{"formula": "NaTbS2", "sg": "R-3m", "xc": "DFT (r2SCAN)", "phonon cutoff frequency [cm⁻¹]": 311, "frequency of the highest longitudinal optical (LO) mode at the Γ point [cm⁻¹]": 311, "average phonon wavenumber [cm⁻¹]": 178, "Debye temperature from the mean lattice vibrational frequency [K]": 341, "width of the widest forbidden frequency range between phonon bands [cm⁻¹]": 0, "phonon zero-point energy E_ZP [meV atom⁻¹]": 33.0}
{"formula": "W3O8", "sg": "Pbam", "xc": "r²SCAN+U", "remark": "may be too low, without LO-TO splitting", "phonon cutoff frequency [cm⁻¹]": 936}
{"formula": "BaSi2O5", "sg": "Pnma", "xc": "DFT (r2SCAN)", "phonon cutoff frequency [cm⁻¹]": 1137, "frequency of the highest longitudinal optical (LO) mode at the Γ point [cm⁻¹]": 1137, "average phonon wavenumber [cm⁻¹]": 472, "Debye temperature from the mean lattice vibrational frequency [K]": 906, "width of the widest forbidden frequency range between phonon bands [cm⁻¹]": 106, "phonon zero-point energy E_ZP [meV atom⁻¹]": 87.8}
{"formula": "cubic Cr2Ge3O12Sr3", "sg": "Ia-3d, #230", "xc": "r²SCAN+U", "phonon cutoff frequency [cm⁻¹]": 796, "average phonon wavenumber [cm⁻¹]": 376, "Debye temperature from the mean lattice vibrational frequency [K]": 721, "width of the widest forbidden frequency range between phonon bands [cm⁻¹]": 91, "phonon zero-point energy E_ZP [meV atom⁻¹]": 69.9, "c_v at 298 K [J g⁻¹ K⁻¹]": 0.481}
{"formula": "monoclinic silver indium tungsten oxide", "sg": "P2/c, #13", "xc": "DFT (r2SCAN)", "phonon cutoff frequency [cm⁻¹]": 947, "average phonon wavenumber [cm⁻¹]": 363, "Debye temperature from the mean lattice vibrational frequency [K]": 696, "width of the widest forbidden frequency range between phonon bands [cm⁻¹]": 83, "phonon zero-point energy E_ZP [meV atom⁻¹]": 67.4, "c_v at 298 K [J g⁻¹ K⁻¹]": 0.315}
{"formula": "B2 barium monotelluride", "xc": "r²SCAN+rVV10", "phonon cutoff frequency [cm⁻¹]": 133, "frequency of the highest longitudinal optical (LO) mode at the Γ point [cm⁻¹]": 133, "average phonon wavenumber [cm⁻¹]": 74, "Debye temperature from the mean lattice vibrational frequency [K]": 142, "width of the widest forbidden frequency range between phonon bands [cm⁻¹]": 0, "phonon zero-point energy E_ZP [meV atom⁻¹]": 13.7}
{"formula": "SrLaMo2O8", "sg": "I-4", "xc": "r²SCAN+U", "phonon cutoff frequency [cm⁻¹]": 893, "average phonon wavenumber [cm⁻¹]": 343, "Debye temperature from the mean lattice vibrational frequency [K]": 658, "width of the widest forbidden frequency range between phonon bands [cm⁻¹]": 203, "phonon zero-point energy E_ZP [meV atom⁻¹]": 63.8, "c_v at 298 K [J g⁻¹ K⁻¹]": 0.425}
{"formula": "rhombohedral AsSbSe2Te", "sg": "R3m, #160", "xc": "r²SCAN+rVV10", "remark": "may be too low, without LO-TO splitting", "phonon cutoff frequency [cm⁻¹]": 219}